First-principles data

EAM (force field) predicts that the (0001) surface of dhcp copper (10.3 Å film) has a surface energy of 1.17 J/m². In experiments on Cu (Fm-3m), the mean surface energy is 1.67 J/m². PBEsol predicts that the (11-20) surface of BiInAg₂Li₄ [No. 160] (11.6 Å film) has a surface energy of 0.69 J/m². PET-OMat-S (machine-learned potential) predicts that the (110) surface of tetragonal germanium disulfide [No. 122] (5.9 Å film) has a surface energy of 0.46 J/m². vdW-DF-cx predicts that the (10-10) surface of Al₃Pt₂ [No. 164] (10.9 Å film) (remark: doubtful: it includes the strain energy of another functional's geometry) has a surface energy of 2.29 J/m².